DFT results

| Formula | Space group | Method | Result |
|---|---|---|---|
| potassium lithium thorium sulfide KLiThS3 | Cmcm | r2SCAN+rVV10 | K 3p orbital occupancy per atom 6.0; centroid of the occupied K 3p PDOS (E_VBM = 0) -12.44 eV; Th 6d orbital occupancy per atom 2.3; Th 5f orbital occupancy per atom 0.7; centroid of the occupied Th 5f PDOS (E_VBM = 0) -0.72 eV; S 3p orbital occupancy per atom 4.9 |
| La2Mg3Ni2Ga | Cm | r2SCAN meta-GGA | Ga 4s orbital occupancy per atom 1.3; EF-referenced center of mass of the occupied Ga 4s partial DOS -6.43 eV; Ga 4p orbital occupancy per atom 2.7; EF-referenced center of mass of the occupied Ga 4p partial DOS -2.25 eV |